RPBE ΔSCF on r2SCAN+rVV10 geometries run on bare Co(0001), surface Co atom (bonded to 9 Co, and to O of the adsorbate; 0.1 Å above the adsorbate-free surface's top heavy atom; one of 3 alike) beside reacted N2O (split into N2 (on Co) and O (on Co)), coverage 1.19 per nm² (remark: its calibration, in a metal, may not carry over; other products may be lower; about the mean of a spin-split line) finished: Fermi-referenced Co 2p3/2 XPS binding energy calibrated to a single measured peak = 778.30 eV